Calculated properties

crystal  symmetry  method  formation energy [eV atom⁻¹]
Ca2BiSb2  Immm  r2SCAN+SOC  -0.82
Y2Co2Te  P-6m2  MACE-MPA-0 (machine-learned potential)  -0.70
tetragonal Pd5InAs  P4/mmm  HSE06  -0.70
cubic Ga3InSb4  P-43m  HSE06  -0.23